When Gd$_{6}$IrO$_{12}$ (R$\bar{3}$) (temperature: 600 K) is calculated with r2SCAN, the frequency below which heat is carried (50%) is 52 cm-1 and the frequency below which heat is carried (90%) is 141 cm-1.

We ran r2SCAN on scandium orthoniobate (C2/m) (temperature: 600 K) and found that its frequency below which heat is carried (50%) is 77 cm-1 and its frequency below which heat is carried (90%) is 364 cm-1.

When Ba$_{2}$La$_{2}$NiTe$_{2}$O$_{12}$ (R$\bar{3}$) (temperature: 600 K) is calculated with r2SCAN+U, the frequency below which heat is carried (50%) is 52 cm-1 and the frequency below which heat is carried (90%) is 147 cm-1.

When SrZnPdF$_{6}$ (P312) (temperature: 300 K) is calculated with r2SCAN, the frequency below which heat is carried (50%) is 44 cm-1 and the frequency below which heat is carried (90%) is 115 cm-1.

We ran r2SCAN on Ba$_{2}$PdZrO$_{6}$ (Fm$\bar{3}$m) (temperature: 600 K) and found that its frequency below which heat is carried (50%) is 78 cm-1 and its frequency below which heat is carried (90%) is 266 cm-1.

We ran r2SCAN+rVV10 on Mg$_{2}$HgSe$_{3}$ (Cc) (temperature: 300 K) and found that its frequency below which heat is carried (50%) is 23 cm-1 and its frequency below which heat is carried (90%) is 99 cm-1.

We ran r2SCAN on Ag$_{2}$BeGeSe$_{4}$ (I$\bar{4}$) (temperature: 300 K) and found that its frequency below which heat is carried (50%) is 31 cm-1 and its frequency below which heat is carried (90%) is 91 cm-1.

We ran r2SCAN on Cs$_{2}$AlP$_{3}$O$_{10}$ (P2$_{1}$/c) (temperature: 600 K) and found that its frequency below which heat is carried (50%) is 42 cm-1 and its frequency below which heat is carried (90%) is 469 cm-1.

We ran r2SCAN on Co$_{2}$MnSe$_{4}$ (Fd$\bar{3}$m) (temperature: 300 K) and found that its frequency below which heat is carried (50%) is 52 cm-1 and its frequency below which heat is carried (90%) is 129 cm-1.

When Mg$_{2}$Ta$_{2}$O$_{7}$ (P$\bar{1}$) (temperature: 300 K) is calculated with r2SCAN, the frequency below which heat is carried (50%) is 59 cm-1 and the frequency below which heat is carried (90%) is 313 cm-1.

We ran r2SCAN on PdInTaO6 (P42nm) (at 300 K) and found that its frequency below which heat is carried (50%) is 68 cm-1 and its frequency below which heat is carried (90%) is 163 cm-1.

When AgCuAl$_{2}$S$_{4}$ (I$\bar{4}$2m) (temperature: 600 K) is calculated with r2SCAN, the frequency below which heat is carried (50%) is 104 cm-1 and the frequency below which heat is carried (90%) is 214 cm-1.